1. Zr2AuAg (space group I4/mmm): EAM (force field) single-crystal elastic constant C44 45.30 GPa, ν_VRH 0.402, vL (polycrystal) 4.041 km/s, transverse elastic wave velocity in the polycrystal 1.635 km/s, Debye temperature from elastic wave velocities 200.7 K
2. NaAuC2 (space group P4/mmm): DFT (PBEsol) single-crystal elastic constant C44 2.62 GPa, ν_VRH 0.288
3. Sr-Pt-Ga compound SrPt₃Ga₂ (space group P6/mmm): DFT (PBEsol) single-crystal elastic constant C44 63.64 GPa, ν_VRH 0.294, vL (polycrystal) 4.370 km/s, transverse elastic wave velocity in the polycrystal 2.362 km/s, Debye temperature from elastic wave velocities 299.2 K
4. Cs₆BiSbTe₆ (space group R3m): MACE-MPA-0+D3(BJ) (machine-learned potential) single-crystal elastic constant C44 5.77 GPa, ω_max(Γ) of the simulation cell 158.8 1/cm, energy relative to the composition-weighted average of Cs₃SbTe₃ and Cs₃BiTe₃ in their R3m forms 1.134 meV per atom, ν_VRH 0.249, vL (polycrystal) 2.011 km/s, transverse elastic wave velocity in the polycrystal 1.162 km/s